DFT results

formula  symmetry  functional  remark  computed minimum vertical gap between the valence and conduction bands [eV]
K3DyHo2O6  C2/m  HSE  4f levels left out  5.67